Simulation summary

r2SCAN+rVV10 run on atomic O adsorbed on α-quartz SiO2(0001) with 9.7 F per nm², adsorbate density 0.70 nm^-2 (remark: a bond of the surface opens) finished: d_min(O_ads-Si_surf) = 1.65 Å, shortest bond from adsorbed O to substrate O = 1.49 Å
rev-vdW-DF2 run on O3/CoSi2(111) adsorption system, bare substrate with Si-Co-Si trilayer termination, adsorbed without dissociation, 0.91/nm² (remark: at best metastable, as a reacted form is lower in r2SCAN+rVV10) finished: d_min(O_ads-Si_surf) = 1.77 Å